Calculations on Ga substituting for Ti in HfTiN2O (I4mm) (1 in 5) with DFT-PBEsol yield a ΔE_sub of 5.21 eV.
With DFT-HSE06, we obtain for a neutral vacancy on the molybdenum sublattice (V_Mo) (site 3 of 3) in ordered W₀.₅Mo₁.₅N (No. 115) (24-site supercell, all Δμ = 0 relative to the elemental phases) (remark: doubtful: it includes the strain energy of another functional's geometry) a defect formation enthalpy ΔHf of 1.19 eV.
Calculations on an isolated sheet of Hf₃Zr₂S₅Se₅ (No. 8) (1-layer slab) with TASK yield a computed energy gap of 1.50 eV.
With DFT-PBEsol, we obtain for a neutral rhodium-on-chromium antisite (Rh_Cr) in CrFe₄Rh (No. 216) (24-atom supercell) (remark: doubtful) a density of states within about 0.4 eV of the Fermi energy of 0.997 states/eV per atom, a spin polarization around the Fermi energy of 13.85 %, a M_tot per cell of 23.92 μ_B and a largest atomic spin magnetic moment of 2.356 μ_B.
Calculations on ZrIrGa2 (Cmcm) with DFT-r2SCAN yield a formation energy of -0.77 eV atom⁻¹.
Calculations on ordered CdS₀.₇₅Te₀.₂₅ (No. 8) with Stillinger-Weber (force field) yield a G_VRH of 33.55 GPa, an isotropic Young's modulus in the Voigt–Reuss–Hill (VRH) scheme of 83.89 GPa, a Hill-averaged Poisson ratio of 0.250, a polycrystalline P-wave velocity of 4.405 km/s, a transverse acoustic velocity vT in polycrystalline form of 2.542 km/s and a θD from the mean sound velocity of 280.4 K.
Calculations on As substituting for Sn in Ti2NbSn (P42/mmc) (1 in 8) with DFT-HSE06 yield a ΔE_sub of -1.06 eV.
Calculations on the (112̄0) surface of MgPbS₂ (No. 166) (7.8 Å thick) with DFT (LDA) yield an E_vac − E_CBM of 3.49 eV.